PBEsol run on Ba₃MgY₃Se₈ (R3̄m, No. 166), bromine incorporated on the selenium sublattice (6-fold site), 1/16 substitution (remark: doubtful) finished: substitution energy = 0.92 eV
HSE06+D3(BJ) run on Sn₂Pt₃S₂Se₈ (P3m1, No. 156), bromine incorporated on the sulfur sublattice (next to 3 Pt), 1/6 substitution (remark: doubtful: a missing or small moment may come from starting with too little spin, or none) finished: substitution energy = 0.93 eV
SOGGA run on Ca₂Pt₄ZnSi₃ (P4̄m2, No. 115), gallium incorporated on the platinum sublattice (site 2 of 3), 1/16 substitution (remark: doubtful: it includes the strain energy of another functional's geometry) finished: substitution energy = 1.04 eV
PBEsol run on ordered Sn₀.₅Ge₀.₄₃₇₅Si₀.₀₆₂₅ (P1, No. 1), aluminum incorporated on the germanium sublattice (site 6 of 7), 1/14 substitution finished: substitution energy = -0.16 eV
AM05 run on tetragonal silver indium diselenide, rhenium incorporated on the silver sublattice, 1/10 substitution (remark: doubtful: it includes the strain energy of another functional's geometry) finished: substitution energy = 3.66 eV
TM run on Sn₃Ge₈Si (Cm, No. 8), carbon incorporated on the germanium sublattice (site 8 of 8), 1/24 substitution (remark: doubtful: it includes the strain energy of another functional's geometry) finished: substitution energy = 2.62 eV
r2SCAN+D3(BJ) run on triclinic copper(II) tungstate (P1̄, No. 2), scandium incorporated on the tungsten sublattice, 1/4 substitution (remark: not the ground state; doubtful: it includes the strain energy of another functional's geometry) finished: substitution energy = 1.45 eV
PET-OMat-S (machine-learned potential) run on L12 NbRu₃ (Pm3̄m, No. 221), arsenic incorporated on the niobium sublattice, 1/8 substitution finished: substitution energy = 1.45 eV
r2SCAN+D3(BJ) run on Hf₃TiSe₄Te₄ (P3m1, No. 156), phosphorus incorporated on the selenium sublattice (site 3 of 4), 1/12 substitution finished: substitution energy = 1.54 eV
r2SCAN run on RbNaS (P4/nmm, No. 129), silver incorporated on the sodium sublattice, 1/8 substitution finished: substitution energy = 1.60 eV
LDA run on Al7P5As2 (Cm), In substituting for Al (site 6 of 7), 1 in 21 (remark: doubtful: it includes the strain energy of another functional's geometry) finished: substitution energy = 0.85 eV
vdW-DF2 run on CdSnPAs (I2₁2₁2₁, No. 24), antimony incorporated on the arsenic sublattice, 1/8 substitution (remark: doubtful: it includes the strain energy of another functional's geometry) finished: substitution energy = 0.32 eV
r2SCAN run on SrPt₄In (F4̄3m, No. 216), thallium incorporated on the indium sublattice, 1/4 substitution finished: substitution energy = 0.31 eV
HSE06 run on P4N6O (Pnnm), Sb substituting for P (next to 4 N), 1 in 16 finished: substitution energy = 4.58 eV
PBEsol run on Mg₂ZrO₄ (I4₁/amd, No. 141), gold incorporated on the magnesium sublattice, 1/8 substitution finished: substitution energy = 7.37 eV
mBEEF run on Pd₄Cu (I4/mmm, No. 139), silver incorporated on the copper sublattice, 1/5 substitution (remark: doubtful: it includes the strain energy of another functional's geometry) finished: substitution energy = 0.44 eV
r2SCAN run on Zn2PN3 (Cmc21), Co substituting for P, 1 in 6 finished: substitution energy = 4.78 eV
r2SCAN+rVV10 run on V₃Al (P4/mmm, No. 123), titanium incorporated on the vanadium sublattice (9-fold site), 1/24 substitution finished: substitution energy = -0.12 eV
HSE06 run on MgSc₂Au₄Al (R3̄m, No. 166), tin incorporated on the magnesium sublattice, 1/4 substitution (remark: doubtful: it includes the strain energy of another functional's geometry) finished: substitution energy = 0.42 eV
PET-OMat-S (machine-learned potential) run on Mo₂V₂S₅Se₃ (Pm, No. 6), niobium incorporated on the vanadium sublattice (next to 1 S and 5 Se), 1/4 substitution (remark: doubtful: it includes the strain energy of another functional's geometry) finished: substitution energy = -0.18 eV
r2SCAN+rVV10 run on ferroelectric LN (R3c, No. 161), silicon incorporated on the lithium sublattice, 1/8 substitution finished: substitution energy = 2.71 eV
HSE06 run on ordered InP₀.₅As₀.₅ (Cm, No. 8), magnesium incorporated on the indium sublattice (site 1 of 8), 1/16 substitution (remark: doubtful: it includes the strain energy of another functional's geometry) finished: substitution energy = 0.46 eV
r2SCAN run on Ag₃Cu₂ (P4/mmm, No. 123), zinc incorporated on the silver sublattice (next to 12 Ag), 1/24 substitution (remark: doubtful) finished: substitution energy = -0.10 eV
MACE-MPA-0 (machine-learned potential) run on cubic indium(III) phosphide (F4̄3m, No. 216), rhenium incorporated on the indium sublattice, 1/16 substitution finished: substitution energy = 1.66 eV
r2SCAN run on Ta3W3Mo2 (Amm2), Bi substituting for Ta (next to 2 Mo, 2 Ta and 4 W), 1 in 12 finished: substitution energy = 3.31 eV
r2SCAN run on Sc₂VAlO₆ (R3, No. 146), zirconium incorporated on the vanadium sublattice, 1/4 substitution finished: substitution energy = -1.97 eV
PET-OMAD-S (machine-learned potential) run on TaSi2 (P3212), Na substituting for Ta, 1 in 9 finished: substitution energy = 3.94 eV
PET-MAD-S 1.6 (machine-learned potential) run on ScCu₅Ga₇ (Cm, No. 8), zinc incorporated on the gallium sublattice (next to 4 Cu, 9 Ga and 1 Sc), 1/14 substitution finished: substitution energy = -0.06 eV
r2SCAN run on tetragonal yttrium dicarbide, niobium incorporated on the yttrium sublattice, 1/8 substitution finished: substitution energy = 2.72 eV
SevenNet-l3i5 (machine-learned potential) run on La2O (P4/mmm), P substituting for O, 1 in 8 finished: substitution energy = 3.20 eV
r2SCAN run on ordered Zr₀.₅Ti₀.₅Se₂ (P2/m, No. 10), germanium incorporated on the selenium sublattice (next to 2 Ti and 1 Zr), 1/16 substitution (remark: doubtful: it includes the strain energy of another functional's geometry) finished: substitution energy = 3.41 eV
PET-OMat-S (machine-learned potential) run on ScNi₄Cd (F4̄3m, No. 216), cobalt incorporated on the nickel sublattice, 1/16 substitution finished: substitution energy = 0.44 eV